According to optB88-vdW, neutral interstitial selenium in ordered W0.75Mo0.25S1.75Se0.25 (Pm) (24-atom simulation cell) (remark: doubtful: the cells may differ in a second way, such as a distortion that only some of them made, so their differences needn't come from the stated change) has a calculated widest gap near the Fermi level of 0.462 eV and a calculated gap between filled and empty levels of 0.462 eV. At the GGA-PBEsol level, a neutral aluminum-site vacancy (next to 4 As) in Al4NAs3 (C2) (48-atom simulation cell) shows a density of states within about 0.4 eV of the Fermi level of 0.157 states/eV per atom. At the r²SCAN level, Ge substituting for As in Sn2AsTe (R3m) (1 in 7) shows a density of states within about 0.4 eV of the Fermi level of 0.418 states/eV per atom. At the r²SCAN+SOC level, a neutral germanium-site vacancy in Sr3NiAl3Ge2 (P31m) (27-atom simulation cell) shows a density of states within about 0.4 eV of the Fermi level of 0.399 states/eV per atom. At the GGA-PBEsol level, a neutral copper-site vacancy in SrCuSi3 (I4mm) (25-atom simulation cell) shows a density of states within about 0.4 eV of the Fermi level of 0.273 states/eV per atom. At the GGA-PBEsol level, the VRu3(1 1 1) surface (Pm-3m) (6.5 Å thin film) shows a work function of 4.94 eV. At the LDA level, neutral antisite indium on the palladium sublattice in PdIn2 (I4/mcm) (24-atom simulation cell) shows a density of states within about 0.4 eV of the Fermi level of 0.414 states/eV per atom. At the revTPSS level, the NaSrAs(1 1 0) surface (F-43m) (12.6 Å thin film) (remark: doubtful: it includes the strain energy of another functional's geometry) shows a surface energy of 0.54 J/m². According to r²SCAN, the (100) surface of Ir3Zn7 (C2/m) (13.3 Å film) has a work function of 4.81 eV. At the GGA-PBEsol level, the (001) surface of KNO2 (P21/c) (13.4 Å film) shows a surface energy of 0.10 J/m². According to LDA, W2MnB2 (P4/mbm) (remark: not the ground state) has a density of states within about 0.4 eV of the Fermi level of 0.623 states/eV per atom, a spin polarisation near the Fermi level of 20.28 % and a largest spin moment on one atom of 1.627 μB. At the HSE level, a (110) slab of ScPt (~14 Å thick) shows a density of states within about 0.2 eV of the Fermi level of 0.496 states/eV per atom.